{"formula": "Pb on InAs(110)", "xc": "r2SCAN with HSE06 band edges", "remark": "this method failed a lab check: a barrier's change between two contacts on one III–V crystal; this method failed a lab check: a barrier's change between two nitrides or other such compounds on Si or Ge", "Schottky barrier Φn [eV]": -0.20, "Schottky barrier Φp [eV]": 0.45}
{"formula": "Mo₈P₅ on an InGaAs₂(001) substrate", "xc": "r2SCAN with HSE06 band edges", "remark": "this method failed its lab check", "Schottky barrier Φn [eV]": -0.01, "Schottky barrier Φp [eV]": 0.53}
{"formula": "ScGa₃ on an InP(001) substrate", "xc": "r2SCAN with HSE06 band edges", "remark": "this method failed its lab check", "Schottky barrier Φn [eV]": 0.20, "Schottky barrier Φp [eV]": 1.13}
{"formula": "tetragonal TiGa₃(112)/tetragonal MgH₂(100) interface", "xc": "r2SCAN+rVV10 with HSE06 band edges", "remark": "this method failed a lab check: a barrier's change between two metals on one substrate", "Schottky barrier Φn [eV]": 1.22, "Schottky barrier Φp [eV]": 3.66}